Calculations on Pt on Co's site near Co on Si's site in cobalt disilicide (CoSi2) (Fm-3m) with r²SCAN yield a Pt offset from the closest perfect-lattice Co site of 0.01 Å.
Calculations on the reaction Co(acac)2* → Co(CH3C(O)CHC(CH2)O)(acac)* + H* on Co/Si-terminated CoSi(100) precovered with 5.1 CH3 per nm² (1.56 nm² cell, acac: acetylacetonate) with rev-vdW-DF2 yield a transition-state C–H bond length for the bond being broken of 1.53 Å, a magnitude of the TS imaginary frequency with the slab atoms held fixed of 935 cm^-1, a net atomic Bader charges summed over the adsorbate in the transition state of -0.54 e and a ZPE(TS) − ZPE(reactant state) of -0.13 eV.
With HSE06 ΔSCF on r2SCAN+rVV10 geometries, we obtain for a surface O atom (bonded to H and Ta, and to Ta of the adsorbate; level with the adsorbate-free surface's top heavy atom) beside the adsorbed product of the step O-H* + O-Ta(NMe2)4* → (O)2Ta(NMe2)3* + HNMe2 (earlier: Ta(NMe2)5 binds at O-H and loses NMe2 as HNMe2) on amorphous Ta2O5 with 4.7 OH groups/nm² (at a coverage of 0.79/nm²) (remark: its lab check passed, but had no case like this; one small patch, and a learned potential made the glass; the surface is metastable, as it has a lower form; the product may have lower forms) an O 1s binding energy (referenced to the vacuum level of the adsorbate-free surface, calibrated to one measured line) of 537.15 eV and an O 1s binding energy shift relative to the substrate peak of 1.83 eV.
Calculations on solid Fe(C11H16BO2)(C5H5) (C11H16BO2 has SMILES CC1(C)OB([c-]2cccc2)OC1(C)C) (molecular solid crystallizing in P21/c, primitive cell containing 4 formula units) with PBE0-D4//rev-vdW-DF2 (remark: the same calculation in rev-vdW-DF2 missed its lab check on differences between like compounds) yield a ΔE_sub (static, no vibrations) of 106.5 kJ/mol, an enthalpy of sublimation at 298 K, estimated as the static sublimation energy minus 2RT of 101.6 kJ/mol and a D4 dispersion contribution to the static sublimation energy of 115.0 kJ/mol.
Calculations on a Ga atom (bonded to 5 O at 1.88 to 2.01 Å) in amorphous Ga-Zn mixed oxide with a molar Ga-to-Zn ratio of 2:1 (defect-free quenched configuration #4) with r2SCAN with semicore states (remark: such values missed their lab check; a learned potential made the glass) yield a ⁷¹Ga quadrupolar coupling constant C_Q of 16.4 MHz.
Calculations on a substitutional sulfur impurity at the oxygen site in HZO (HfZrO4) (Pc) (polar orthorhombic phase, Hf and Zr in alternate (001) planes, charge -1, spin 1/2, on the O site with 1 Hf and 2 Zr at a mean 2.11 Å, about C1 symmetry, nucleus: Zr with 7 O at 2.09 to 2.22 Å, 3.19 Å from the atom with the most spin) with PBEsol on HSE06 geometries (remark: hardly checked against measurements for such a metal; much of the isotropic part may be the PAW potential's error; the isotropic part is numerically unsure by about 3 MHz; the orbital term is left out, and may be large; the isotropic part lacks core polarization) yield a ⁹¹Zr isotropic hyperfine coupling constant of 26.2 MHz.
With r2SCAN + Landauer transport, we obtain for Co substituting for Al at the Σ7 (321)[-111] symmetric tilt grain boundary in CsCl-type RuAl (3.0 solute atoms per nm²) (remark: this method missed its lab check on pure metals' clean boundaries; what a magnetic solute adds depends strongly on the functional; may not be converged) a spin-up specific resistance of 2.24 fΩ m² and a specific resistance for spin-down electrons of 2.22 fΩ m².
Calculations on the 16 O atoms (those within 4 Å of the defect) at an O vacancy (charge +2; the missing O was bonded to 2 In and 1 Ga; nearest metals In at 1.6 Å, Ga at 2.6 Å, In at 2.6 Å, Ga at 3.1 Å and Ga at 3.6 Å) in amorphous In-Ga mixed oxide with a molar In-to-Ga ratio of 1:2 with r²SCAN (remark: not checked against measurements; a learned potential made the glass; includes a lasting rearrangement of the glass; without the cell's charged background, about 0.2 eV higher per unit of positive charge) yield an average initial-state O 1s BE shift vs. the same atoms in the defect-free cell of 0.20 eV.
Calculations on a substitutional tin impurity at the selenium site in MgZn3Se4 (P-43m) (alloy with an ordered atomic arrangement) with DD-RSH-CAM (remark: this charge state isn't settled) yield a nearest-neighbour distance dNN of Sn (neighbour: Zn), charge +1 of 2.59 Å, a Sn displacement from the ideal lattice site, charge state +1 of 0.65 Å, a nearest-neighbour distance dNN of Sn (neighbour: Zn), charge 0 of 2.57 Å, a Sn displacement from the ideal lattice site, charge state 0 of 0.56 Å, a nearest-neighbour distance dNN of Sn (neighbour: Zn), charge -1 of 2.54 Å and a Sn displacement from the ideal lattice site, charge state -1 of 0.14 Å.
With r2SCAN+rVV10, we obtain for the polar Pca2₁ phase of Hf0.5Zr0.5O2 with 6.25 cat.% Ba and compensating vacancies on 3.12% of O sites ((111)-oriented film at -2% epitaxial strain, biaxial, one Hf15Zr15Ba2O62 special quasirandom structure, uniform switching through the Pbcm phase, oxygen ions passing through the cation planes) an average anion displacement relative to the cations of 0.602 Å and an effective charge per anion over the polarization reversal path of -2.05 e.
With r²SCAN, we obtain for La on Ca's site next to interstitial H in CaF2 (Fm-3m) (charge 0, atom: Ca with 8 F at 2.34 to 2.42 Å, 2.7 Å from the defect) a net Bader charge on Ca in the ground state of 1.69 e and a change in Ca Bader charge relative to the perfect crystal of 0.00 e.
With r2SCAN on r2SCAN+rVV10 geometries, we obtain for a Hf atom (bonded to 3 N and 5 C, and to O of the surface) of intact adsorbed HfCp(NMe2)3 on clean (111) surface of Cu2O (at a coverage of 0.81/nm²) (remark: another termination may be more stable; the surface is metastable, as it has a lower form; partly dissociated, with a bond stretched by over 18%) a net Bader charge of the hafnium atom in the ground state of 2.34 e.